DFT results

4H-carborundum [#186], defect pair of a P dopant on a Si site and a vanadium dopant on a Si site, 4H polytype, charge 0, spin 1, on the quasi-cubic site of Si and the quasi-cubic site of Si, about C1 symmetry, nucleus: Si with 4 C at 1.85 to 1.90 Å, 3.04 Å from the atom with the most spin by DD-PBE0 on HSE06 geometries (remark: the isotropic part lacks core polarization) → isotropic ²⁹Si hyperfine parameter A$_{iso}$ -17.2 MHz, anisotropic ²⁹Si hyperfine constant b (A∥ = a + 2b) -0.81 MHz
diamond cubic elemental silicon, Ge$_\text{Si}$-S$_\text{Si}$ complex, charge +1, spin 1/2, about C3v symmetry, nucleus: Si with 4 Si at 2.35 to 2.36 Å, 7.97 Å from the atom with the most spin, mean of 3 alike by PBEsol on HSE06 geometries (remark: the isotropic part lacks core polarization) → isotropic ²⁹Si hyperfine parameter A$_{iso}$ -11.2 MHz, anisotropic ²⁹Si hyperfine constant b (A∥ = a + 2b) -0.49 MHz
sinoite (disilicon dinitride oxide), Cr$_\text{Si}$ defect, charge +1, spin 1/2, about C1 symmetry, nucleus: Si with 1 O at 1.61 Å and 3 N at 1.71 to 1.76 Å, 2.97 Å from the atom with the most spin by r²SCAN on HSE06 geometries (remark: the isotropic part lacks core polarization) → isotropic ²⁹Si hyperfine parameter A$_{iso}$ -15.9 MHz, anisotropic ²⁹Si hyperfine constant b (A∥ = a + 2b) -1.42 MHz
zinc blende SiGe [#216], Co$_\text{Si}$ defect, an ordered alloy, charge -2, spin 3/2, about Td symmetry, nucleus: Si with 4 Ge at 2.40 to 2.41 Å, 5.53 Å from the atom with the most spin, mean of 6 alike by r²SCAN on HSE06 geometries (remark: the isotropic part lacks core polarization) → isotropic ²⁹Si hyperfine parameter A$_{iso}$ -0.65 MHz, anisotropic ²⁹Si hyperfine constant b (A∥ = a + 2b) -0.08 MHz
alpha-quartz silicon(IV) oxide, Zr$_\text{Si}$-Zr$_\text{Si}$ complex, charge +1, spin 1/2, about C1 symmetry, nucleus: Si with 4 O at 1.60 to 1.62 Å, 3.26 Å from the atom with the most spin by HSE (remark: the isotropic part lacks core polarization) → isotropic ²⁹Si hyperfine parameter A$_{iso}$ 1.52 MHz, anisotropic ²⁹Si hyperfine constant b (A∥ = a + 2b) -0.45 MHz
beta-trisilicon tetranitride [#176], Hf$_\text{Si}$-O$_\text{N}$ complex, charge 0, spin 1/2, on the N site with 3 Si at a mean 1.73 Å, about Cs symmetry, nucleus: Si with 4 N at 1.66 to 1.76 Å, 3.05 Å from the atom with the most spin, mean of 2 alike by HSE (remark: this charge is never the stable one; the isotropic part lacks core polarization) → isotropic ²⁹Si hyperfine parameter A$_{iso}$ -55.9 MHz, anisotropic ²⁹Si hyperfine constant b (A∥ = a + 2b) -2.88 MHz